Simulation summary

Within r2SCAN+rVV10, V_O at the 180° (110) domain wall in orthorhombic Pca2_1 Hf₀.₅Zr₀.₅O₂ (with the tetragonal pattern reversed and the polar layers in register, cations ordered in planes that alternate along c, charge +2, defect at (0.25, 0.25, 0.25) of the non-polar parent's cell, 4-fold O site, one defect per 74 Å² of wall, wall moving with oxygen crossing the cation plane) (remark: not checked against measurements; depends on the cell's width; a lower path may be missing; uncorrected for its images' field, which can attract the wall) is found to have a barrier for the wall to step through the defect (easier direction) of 0.507 eV, a barrier for the wall to step through the defect (harder direction) of 0.523 eV, a highest overall climb for the wall to pass the defect (easier direction) of 0.507 eV and a highest overall climb for the wall to pass the defect (harder direction) of 0.523 eV.